DFT results

compound; symmetry; case; theory; remark; result
WRh2Al; #123; -; r2SCAN; -; "resistivity from phonons at 300 K (in the basal plane) 9.163 μΩ cm; resistivity from phonons at 300 K (along c) 5.771 μΩ cm; electron-phonon coupling constant λ 0.217; electrons' mean free path at 300 K 24.18 nm"
TaNi; #129; -; r2SCAN; -; "resistivity from phonons at 300 K (in the basal plane) 13.34 μΩ cm; resistivity from phonons at 300 K (along c) 23.12 μΩ cm; electron-phonon coupling constant λ 0.337; electrons' mean free path at 300 K 7.800 nm"
Hf4Al; I4/m; -; r2SCAN; doubtful; "resistivity from phonons at 300 K (in the basal plane) 100.9 μΩ cm; resistivity from phonons at 300 K (along c) 116.4 μΩ cm; electron-phonon coupling constant λ 1.032; electrons' mean free path at 300 K 1.453 nm"
Ca2RuNiGe2; #115; -; r2SCAN; -; "resistivity from phonons at 300 K (in the basal plane) 33.62 μΩ cm; resistivity from phonons at 300 K (along c) 37.22 μΩ cm; electron-phonon coupling constant λ 0.320; electrons' mean free path at 300 K 5.642 nm"
MgY2Rh; #123; -; r2SCAN; -; "resistivity from phonons at 300 K (in the basal plane) 19.66 μΩ cm; resistivity from phonons at 300 K (along c) 36.68 μΩ cm; electron-phonon coupling constant λ 0.405; electrons' mean free path at 300 K 6.227 nm"
TiZrGe; #129; on the lattice of TiVGe; r2SCAN; -; "resistivity from phonons at 300 K (in the basal plane) 25.91 μΩ cm; resistivity from phonons at 300 K (along c) 24.80 μΩ cm; electron-phonon coupling constant λ 0.405; electrons' mean free path at 300 K 6.343 nm"
SrMgAl4; P6/mmm; -; r2SCAN; -; "resistivity from phonons at 300 K (in the basal plane) 12.46 μΩ cm; resistivity from phonons at 300 K (along c) 39.03 μΩ cm; electron-phonon coupling constant λ 0.668; electrons' mean free path at 300 K 7.441 nm"
IrNiCu4; P4/mmm; -; r2SCAN; -; "resistivity from phonons at 300 K (in the basal plane) 7.918 μΩ cm; resistivity from phonons at 300 K (along c) 19.06 μΩ cm; electrons' mean free path at 300 K 9.612 nm"